compound; space group; case; functional; remark; net spin magnetization integrated over the cell [Bohr magnetons]; highest spin magnetic moment among all atomic sites [Bohr magnetons]
MnS; R-3m; Sb-on-Mn substitution (SbMn), site fraction 1/14; DFT (LDA); doubtful: the moment doesn't fit the electron count, so bands are partly filled on this k-mesh; 4.113; 4.117
GaAlP2; R3m; Hg-on-Al substitution (HgAl) (site 2 of 2), site fraction 1/8; DFT (r2SCAN); doubtful: the moment doesn't fit the electron count, so bands are partly filled on this k-mesh; 0.554; 0.074
YAlO3; R-3c; Cd-on-Al substitution (CdAl), 25% Cd-doped; DFT (PBE); -; 1; 0.140
β-BiI; -; Te-on-I substitution (TeI) (site 2 of 2), site fraction 1/12; vdW-DF; doubtful; 0.500; 0.238
Cd5ZnSe6; R3; Bi substituting for Cd (site 2 of 3), 1 in 10; DFT (PBE); doubtful: the moment doesn't fit the electron count, so bands are partly filled on this k-mesh; 0.784; 0.242
InGa2AlO6; R3; neutral vacancy on the Ga sublattice (VGa) (site 2 of 2), 40-atom host supercell; DFT (PBEsol); -; 3; 0.339
AgCuIn2Te4; I-4; Ti-on-In substitution (TiIn) (site 1 of 2), site fraction 1/8; DFT (PBEsol); -; 0.926; 0.705
LuScTa2O8; P2; Ir-on-Ta substitution (IrTa) (site 1 of 2), site fraction 1/4; DFT (PBEsol); -; 2; 1.071
LaAlO3; Cmcm; Zn-on-Al substitution (ZnAl) (site 2 of 2), site fraction 1/6; DFT (PBEsol); -; 1; 0.177
Mg3Zn2O5; I4/mmm; neutral vacancy on the Zn sublattice (VZn), 50-atom host supercell; WC; doubtful: the moment doesn't fit the electron count, so bands are partly filled on this k-mesh; 0.666; 0.093
Ba2SrP2O8; R-3m; neutral Ba vacancy, 26-atom cell; DFT (PBEsol); -; 2.002; 0.257
ferroelectric LiTaO3; -; W-on-Ta substitution (WTa), site fraction 1/8; DFT (PBE); doubtful; 0.333; 0.254
Mg3SeTe2; Imm2; Al-on-Mg substitution (AlMg) (next to 1 Se and 3 Te), site fraction 1/15; DFT (PBEsol); doubtful; 0.238; 0.013
IrSb3; Im-3; Pb substituting for Sb, 1 in 24; DFT (r2SCAN); doubtful; 0.111; 0.015
Li2S; Immm; neutral vacancy on the Li sublattice (VLi), biaxially strained by +3.6% in the (110) plane, cell of 24 atoms; r2SCAN+rVV10; doubtful; 0.333; 0.077
CdZn5O6; P3m1; Fe-on-Zn substitution (FeZn) (site 1 of 5), site fraction 1/15; DFT (PBE); doubtful: the moment doesn't fit the electron count, so bands are partly filled on this k-mesh; 4.6; 3.402